{"formula": "Bi₃S₃O₂", "sg": "I4/mmm, #139", "case": "at p = 3 GPa", "xc": "evGW@r²SCAN", "computed minimum direct energy gap [eV]": 0.719}
{"formula": "BiSbO4", "sg": "Cmmm", "xc": "hybrid DFT (HSE06)", "computed minimum direct energy gap [eV]": 3.110}
{"formula": "AgMnTiSe4", "sg": "Imma", "xc": "hybrid DFT (HSE06)", "net magnetic moment μ [μB/atom]": 0.00}
{"formula": "Mg₂ZrCu", "sg": "Cmcm, #63", "xc": "SevenNet-l3i5 (machine-learned potential)", "atomic volume [A^3/atom]": 19.2}
{"formula": "PdPt₆", "sg": "R-3m, #166", "xc": "DFT (r2SCAN)", "D_calc [g/cm3]": 19.62, "average nearest-neighbor distance ⟨d_NN⟩ [Å]": 2.707, "a-axis length [Å]": 4.437, "unit-cell edge length c [Å]": 19.02, "first-shell ⟨d⟩ at the Pt site [Å]": 2.800}
{"formula": "Cs₂MoF₆", "sg": "P-3m1, #164", "xc": "WC+SOC", "D(E) averaged from about 0.2 eV below to about 0.2 eV above E_F [states/eV per atom]": 0.861, "maximum spin magnetic moment on a single atom [μ_B]": 1.206}
{"formula": "MnFe", "sg": "Pm-3m, #221", "xc": "DFT (LDA)", "D(E) averaged from about 0.2 eV below to about 0.2 eV above E_F [states/eV per atom]": 1.276, "avg. Fermi velocity v_F [10⁵ m/s]": 2.893, "spin polarization near the Fermi level [%]": 52.64, "maximum spin magnetic moment on a single atom [μ_B]": 1.565}
{"formula": "MgNi2O3", "sg": "Cmmm", "xc": "DFT-PBEsol", "D(E) averaged from about 0.2 eV below to about 0.2 eV above E_F [states/eV per atom]": 0.813, "spin polarization near the Fermi level [%]": -40.40, "maximum spin magnetic moment on a single atom [μ_B]": 0.325}
{"formula": "Ga₃Al₂P₂Sb₃", "sg": "I-4m2, #119", "xc": "SevenNet-l3i5 (machine-learned potential)", "enthalpy of formation [eV per atom]": -0.25}
{"formula": "LaRu2SiP", "sg": "I4mm", "xc": "DFT-PBEsol", "D_calc [g/cm3]": 7.873, "average nearest-neighbor distance ⟨d_NN⟩ [Å]": 2.514, "a-axis length [Å]": 4.125, "unit-cell edge length c [Å]": 9.917, "mean bond length between the La site and its 22 nearest neighbours [Å]": 3.419}
{"formula": "CaCoIn", "sg": "Pnma, #62", "case": "at p = 1.5 GPa", "xc": "DFT (r2SCAN)", "atomic volume [A^3/atom]": 20.2}
{"formula": "ScInS2", "sg": "P63/mmc", "case": "+1% biaxial strain in the (10-10) plane", "xc": "hybrid DFT (HSE06)", "computed band gap [eV]": 1.00}
{"formula": "EuCa₆", "sg": "R-3, #148", "case": "biaxial ε_∥ = -1.2%, (0001) plane", "xc": "PET-OMat-S (machine-learned potential)", "atomic volume [A^3/atom]": 41.2}
{"formula": "H₄Hg₂P₂BrCl", "sg": "Pmm2, #25", "xc": "MACE-MPA-0+D3(BJ) (machine-learned potential)", "atomic volume [A^3/atom]": 20.4}
{"formula": "Ca₃YNP₂", "sg": "Immm, #71", "case": "+1.5% axial strain along [001] at fixed cross-section", "xc": "hybrid DFT (HSE06)", "computed band gap [eV]": 1.39}
{"formula": "RbZnP", "sg": "P-6m2", "xc": "PET-MAD-S 1.6 (machine-learned potential)", "enthalpy of formation [eV per atom]": -0.57}
{"formula": "krypton (Kr)", "sg": "P6₃/mmc, #194", "case": "at p = 4 GPa", "xc": "LDA (VWN)", "hole conductivity effective mass (directional harmonic mean) [m_e]": 1.249}
{"formula": "Mg₂Hg₂SSe₃", "sg": "R3m, #160", "case": "uniaxial strain ε = +1.5% along [1-100]", "xc": "DFT-PBEsol", "computed band gap [eV]": 0.00}
{"formula": "36H-silicon carbide", "sg": "P3m1, #156", "case": "sheared by +6.75% between the [0001] and [11-20] axes", "xc": "GFN1-xTB (tight binding)", "average electron effective mass [m_e]": 0.76, "experiment": "unstrained SiC (alpha, wurtzite, P63mc): electron mass 0.6 m_e (300 K)"}
{"formula": "CuNCO", "sg": "P21/m", "case": "+0.75% biaxial strain in the (001) plane", "xc": "HSE06+D3", "atomic volume [A^3/atom]": 14.6}
{"formula": "VPd", "sg": "P4/mmm, #123", "xc": "PET-OMat-S (machine-learned potential)", "enthalpy of formation [eV per atom]": -0.20}
{"formula": "VF3", "sg": "C2/m", "xc": "rVV10", "maximum spin magnetic moment on a single atom [μ_B]": 1.620}
{"formula": "CdAsI", "sg": "P2₁/m, #11", "case": "biaxial ε_∥ = +3%, (001) plane", "xc": "r²SCAN+D3(BJ)", "D(E) averaged from about 0.2 eV below to about 0.2 eV above E_F [states/eV per atom]": 0.198, "elastic strain energy [meV atom⁻¹]": 8.086, "average in-plane normal stress (+ tensile, − compressive) [GPa]": 1.232}
{"formula": "GaBiTe", "sg": "Pnma, #62", "xc": "PET-OMat-S (machine-learned potential)", "remark": "doubtful: it relaxed to a cell whose proportions differ from the given one's by over 8%", "atomic volume [A^3/atom]": 33.4}
{"formula": "HfV₂NiSi₂", "sg": "R-3m, #166", "xc": "optB88-vdW", "D(E) averaged from about 0.2 eV below to about 0.2 eV above E_F [states/eV per atom]": 1.002}
{"formula": "MgZnGa₂Al₂O₈", "sg": "Imm2, #44", "xc": "DFT (r2SCAN)", "absorption edge at α = 10 μm⁻¹ [eV]": 5.354, "reflectivity at 589 nm [%]": 8.488, "refractive index at 589 nm": 1.822, "optical extinction coefficient at a wavelength of 589 nm": 0.000, "refractive index at 193 nm": 2.041, "optical extinction coefficient at a wavelength of 193 nm": 0.275}
{"formula": "Sc₅Zn₄Al", "sg": "P4/mmm, #123", "xc": "DFT (LDA)", "computed band gap [eV]": 0.00}
{"formula": "In₂GaAlN₄", "sg": "Imm2, #44", "case": "biaxial ε_∥ = +2%, (001) plane", "xc": "SevenNet-l3i5 (machine-learned potential)", "atomic volume [A^3/atom]": 13.9}
{"formula": "Cd₇S₂Se₂Te₃", "sg": "R3m, #160", "xc": "r²SCAN0", "computed minimum direct energy gap [eV]": 1.780}
{"formula": "AgCa₂AlTe₄", "sg": "I-42m, #121", "xc": "DFT (r2SCAN)", "enthalpy of formation [eV per atom]": -1.00}
{"formula": "Pt₃NiSe₈", "sg": "R-3m, #166", "xc": "r²SCAN+D3(BJ)", "D(E) averaged from about 0.4 eV below to about 0.4 eV above E_F [states/eV per atom]": 0.199}
{"formula": "ZrTi2SnS8", "sg": "P2", "xc": "GFN1-xTB (tight binding)", "remark": "doubtful: it relaxed to a cell whose proportions differ from the given one's by over 8%", "D(E) averaged from about 0.4 eV below to about 0.4 eV above E_F [states/eV per atom]": 0.636}